Calculated properties

compound & case & functional & remark & minimum N–F distance [Å] & average change in the vectors between bonded atoms far from any dopant [Å] \\
\hline
a free-standing (001) film of 6 cation layers cut from monoclinic (P21/c) HfO2 & 2×1 cell, bare, doped with 1 N for O and 1 F for O per 53 Å² cell, dopants in the second cation layer & r2SCAN+rVV10 & not checked against measurements & 3.74 & 0.01 \\